r2SCAN predicts that Rh2FeHf3 in P4/mmm has a density of states within about 0.2 eV of the Fermi level of 0.648 states/eV per atom, a spin polarisation near the Fermi level of 21.86 % and a largest spin moment on one atom of 1.615 μB.

PET-OMAD-S (machine-learned potential) gives Al4Pd5Mg in P4/mmm ((100) plane strained biaxially by -2%) a volume of 14.3 Å³ per atom.

BLYP gives Cd3Sn3Se5Te in P4mm (in the unit cell of Sn3Ge3Se5Te) a density of states within about 0.4 eV of the Fermi level of 0.181 states/eV per atom.

vdW-DF-cx gives Mo3HfSe2Te6 in P3m1 a density of states within about 0.4 eV of the Fermi level of 0.250 states/eV per atom.

MVS gives TlTeS in P21/c (remark: doubtful: so small a gap may close between the k-points) an onset of strong absorption (10 per μm) of 1.996 eV, a reflectance at 589 nm of 36.80 %, a refractive index at 589 nm of 3.973, an extinction coefficient at 589 nm of 0.642, a refractive index at 193 nm of 1.740 and an extinction coefficient at 193 nm of 1.673.

vdW-DF2 predicts that Co7Ti in Fm-3m ((001) plane strained biaxially by -2.25%) has a density of states within about 0.2 eV of the Fermi level of 1.407 states/eV per atom, a spin polarisation near the Fermi level of -23.39 % and a largest spin moment on one atom of 1.205 μB.

PBEsol+SOC gives Co3Sr2Sb4 in P-4m2 a density of states within about 0.2 eV of the Fermi level of 0.759 states/eV per atom, a largest spin moment on one atom of 0.815 μB and a largest orbital moment on one atom, in size of 0.071 μB.

r2SCAN gives W2CrTaC3 in R3m a volume of 11.0 Å³ per atom.

MACE-MPA-0 (machine-learned potential) predicts that SrLaGa8 in C2/m has a volume of 21.3 Å³ per atom.

r2SCAN predicts that Cu2Rh5 in Immm (uniaxial strain ε = +1.2% along [001]) has a longest distance from Rh to its first shell of neighbours of 2.706 Å and a mean transverse strain of -0.385 %.

PBE0 gives baddeleyite TiO2 a calculated smallest direct gap of 4.779 eV. Experimentally, TiO2 (anatase, I41/amd) has a smallest direct gap of 3.5 eV.

PBEsol gives SiGe in P-6m2 ((10-10) plane strained biaxially by -0.75%) (remark: doubtful: the gap is so narrow that the bands may be inverted) a hole mass (harmonic mean over directions) of 0.181 m_e.